Computed values

Formula	Symmetry	Case	Theory	Remark	Result
amorphous InGaZnO4 (a-InGaZnO4)	-	12 O atoms (those within 4 Å of the defect) at an O vacancy holding one H (charge +1; as H on metal; the missing O was bonded to 1 In, 1 Ga and 1 Zn; nearest metals Ga at 1.7 Å, Zn at 2.1 Å, In at 2.3 Å, Zn at 2.8 Å and Zn at 3.0 Å)	r²SCAN	not checked against measurements; a learned potential made the glass; without the cell's charged background, about 0.2 eV higher per unit of positive charge	average initial-state O 1s BE shift vs. the same atoms in the defect-free cell 0.17 eV
α-quartz silicon(IV) oxide	P3221	Au interstitial (Au_i), charge 0, spin 1/2, about C1 symmetry, nucleus: O with 2 Si at 1.61 to 1.62 Å, 3.1 Å from the atom with the most spin	PBEsol on HSE06 geometries	this charge is never the stable one	¹⁷O isotropic hyperfine coupling constant -9.74 MHz; A_dip(¹⁷O) (A∥ = A_iso + 2A_dip) -1.96 MHz; ¹⁷O quadrupole coupling constant -5.23 MHz; spin density integrated over the atom's Voronoi cell 0.019 electrons